Calculated properties

| crystal | symmetry | system | theory | remark | substitution energy [eV] |
|---|---|---|---|---|---|
| Al3PSb2 | No. 156 | germanium on the phosphorus site (site 2 of 2), 1 out of 8 | BEEF-vdW | - | 1.31 |
| HfNb2WC3 | R3m | Mo substituting for Nb (3-fold site), 1 in 14 | r2SCAN+SOC | - | 0.47 |
| Bi6LaY5 | No. 12 | tellurium on the bismuth site (site 2 of 2), 1 out of 18 | MS1 | doubtful: it includes the strain energy of another functional's geometry | -1.12 |
| AlCInSc2 | No. 123 | tin on the indium site, 1 out of 6 | GGA-PBEsol | - | -0.42 |
| NbPd2 | Immm | In substituting for Pd, 1 in 18 | OFR2 | doubtful: it includes the strain energy of another functional's geometry | 0.42 |
| Ag3AsS4 | No. 31 | selenium on the sulfur site (site 1 of 3), 1 out of 16 | GGA-PBEsol | - | 0.18 |
| CaTi2O4-type Al2MgO4 | - | niobium on the magnesium site, 1 out of 10 | MACE-MPA-0 (machine-learned potential) | doubtful | 4.20 |
| IrSn | No. 164 | tungsten on the tin site, 1 out of 18 | HSE | doubtful: it includes the strain energy of another functional's geometry | 1.34 |
| tetragonal scheelite BiO4V | - | zinc on the bismuth site, 1 out of 4 | r2SCAN+D3(BJ) | - | 2.37 |
| Nb2AlC MAX phase | P63/mmc | Li substituting for Al, 1 in 8 | r2SCAN+rVV10 | doubtful | 1.76 |
| MgPd14Sb | No. 123 | platinum on the palladium site (site 1 of 5), 1 out of 28 | BLYP | doubtful: it includes the strain energy of another functional's geometry | -0.05 |
| AgAlSTe | No. 24 | iodine on the tellurium site, 1 out of 8 | SCAN | doubtful: it includes the strain energy of another functional's geometry | 1.08 |
| Fe8ScTi3 | No. 160 | copper on the iron site (site 1 of 4), 1 out of 24 | GGA-PBEsol | doubtful | 0.59 |
| kotulskite (PdTe) | P63/mmc | W substituting for Pd, 1 in 16 | GGA-PBEsol | - | 2.24 |
| rock-salt TiC | Fm-3m | Rh substituting for Ti, 1 in 16 | HSE | doubtful: it includes the strain energy of another functional's geometry | 3.90 |
| α-GeSe | No. 62 | cadmium on the germanium site, 1 out of 16 | r²SCAN | doubtful: it includes the strain energy of another functional's geometry | -0.34 |
| ClH2LiO | No. 51 | sulfur on the chlorine site, 1 out of 8 | HSE | - | 3.14 |
| MnTiW2 | No. 216 | chromium on the manganese site, 1 out of 8 | GGA-PBEsol | - | 0.29 |
| CaLaSe2 | No. 141 | phosphorus on the selenium site, 1 out of 16 | optPBE-vdW | doubtful: it includes the strain energy of another functional's geometry | 0.54 |
| Cu2LaNi3 | No. 191 | cobalt on the copper site, 1 out of 12 | SCAN+rVV10 | doubtful: it includes the strain energy of another functional's geometry | 0.40 |
| NaBaAgSnSe4 | I-4 | Ca substituting for Na, 1 in 4 | PBEsol+D3(BJ) | doubtful: it includes the strain energy of another functional's geometry | -0.64 |
| GdVO4 | I41/amd | Y substituting for Gd, 1 in 6 | GGA-PBEsol | - | -0.17 |
| InPd6Ti | No. 123 | niobium on the titanium site, 1 out of 4 | r²SCAN | - | 0.58 |
| WC-type NTa | - | titanium on the tantalum site, 1 out of 18 | HSE | - | -0.45 |
| AuCu3Pd4 | No. 123 | nickel on the copper site (site 2 of 3), 1 out of 12 | r²SCAN | - | 0.36 |
| AgCu2MnSe4 | No. 121 | cadmium on the silver site, 1 out of 4 | SevenNet-0 (machine-learned potential) | - | -1.04 |
| CdF2 | P42/mnm | In substituting for Cd, 1 in 8 | r2SCAN+SOC | - | 0.21 |
| ordered Zr0.5Ti0.5Se2 | No. 10 | vanadium on the zirconium site, 1 out of 4 | rVV10 | - | 2.25 |
| MnWN2 | P63/mmc | Cr substituting for W, 1 in 8 | HSE | doubtful: it includes the strain energy of another functional's geometry | 1.43 |
| zinc-blende Si0.5Ge0.5 | No. 216 | sodium on the silicon site, 1 out of 27 | vdW-DF-cx | doubtful: it includes the strain energy of another functional's geometry | 2.28 |
| OSc4 | No. 221 | tungsten on the scandium site (12-fold site), 1 out of 32 | HSE | - | -0.02 |
| CsGaSe2 | C2/c | In substituting for Ga, 1 in 8 | GGA-PBEsol | - | 0.37 |